First-principles data

second intermediate in the aqueous cleavage of the Si-N bond of Si(NH2)2(OH)-NHSiH3 (a cluster model of silicon nitride) by water (helped by ethylenediamine), 3 further explicit waters, etchant at 1 mol/L, associative path; at this point: adduct / B3LYP-D4/C-PCM / internuclear distance of the scissile Si–N bond to the leaving group: 1.743 Å
a regular Al-O bond near the interface of amorphous Al2O3 on amorphous InGaZn4O7, 1.3 Å into the amorphous Al2O3 from interface 2, total charge 0, reaction: Al-O + H2 → Al-H + H-O / RPBE (remark: one path at one site in one model; more than one step, with one saddle converged; not checked against measurements) / forward activation energy: 2.49 eV / reverse activation energy: 0.44 eV
low-density amorphous InGaZnO$_{4}$ (4.75 g/cm³), O atom (bonded to 3 In and 1 Zn; 3.98 Å from the defect) at an O vacancy holding two H (charge +2; as one H on metal and a hydroxyl; the missing O was bonded to 2 In and 1 Ga; nearest metals Ga at 1.7 Å, In at 2.0 Å, In at 2.4 Å, Ga at 3.3 Å and Zn at 3.8 Å) / r2SCAN meta-GGA (remark: such values missed their lab check; a learned potential made the glass; the sign means little, as η is near 1) / electric quadrupole coupling constant C_Q of the O-17 nucleus: -0.75 MHz / electric field gradient asymmetry parameter: 0.92
Ir-site P at the [1$\bar{1}$0] symmetric tilt Σ3 (111) grain boundary in CsCl-type IrAl, 1 solute atom per 0.62 nm² / RPBE (remark: not checked against measurements; the fracture surfaces are metastable) / change in Griffith work of interfacial separation per solute atom (Rice-Wang, negative if embrittling), solute kept at the site where cleavage finds it: -2.10 eV
amorphous Al$_{2}$O$_{3}$ with 7.2 OH/nm², reaction O-H* + MoCp2H2 → O-MoH2(C5H5)* + CpH (MoCp2H2 = bis(cyclopentadienyl)dihydridomolybdenum) at a full inhibitor layer of acetic acid (bound by AcOH + OH* → C2H3O2* + H2O; 5.4 per nm²), less one molecule per cell,, 1.11 nm² supercell / r2SCAN+rVV10 (remark: not checked against measurements; a higher saddle may lie on the way; an unconfirmed saddle; one patch of a glass that a learned potential made; the reference layer relaxed to a lower form; the slab has a lower form) / apparent activation energy relative to the separated reactants: 3.17 eV / barrier height measured from the adsorbed state: 3.96 eV / inhibitor-induced shift in transition-state energy (inhibited minus uninhibited surface, each at its best site): 2.56 eV
elementary step SiHOH* + * → OH* + SiH* on Mo(110) / non-spin-polarized r2SCAN+rVV10//rev-vdW-DF2 (remark: the same calculation in rev-vdW-DF2 missed its lab check; these minima needn't be the lowest) / E$_{a}$,fwd (from the adjacent pre-TS minimum): 0.260 eV / reverse barrier from the local minimum just after the transition state: 0.897 eV
V_In + 2 H near the a-HfO$_{2}$/a-In$_{3}$GaZn$_{2}$O$_{8}$ interface, 3.2 Å deep in a-In$_{3}$GaZn$_{2}$O$_{8}$, measured from interface 1 / HISS (remark: one site in one model; includes a wider rearrangement of the stack; the passivant doesn't stay bonded at the defect; not checked against measurements) / energy of reaction for passivation, atoms referenced to H$_{2}$ molecules, Fermi energy at midgap of a-In$_{3}$GaZn$_{2}$O$_{8}$ (negative = exothermic): -4.62 eV
monoclinic zirconium dioxide, Ni interstitial / HSE06 hybrid DFT (remark: a lower state may be missing; this method missed its lab check on levels) / zero-phonon line (ZPL) for hole capture at q = +1: 2.81 eV / d$_{FC}$ (hole capture, initial charge state +1): 1.32 eV / average phonon energy for hole capture in charge state +1: 65 meV / HR factor S, lower limit (h⁺ capture, charge state +1): 20.4 / classical barrier for nonradiative hole capture in charge state +1: 0.42 eV / photoluminescence peak energy for radiative recombination of a valence-band hole with the defect in charge state +1: 1.49 eV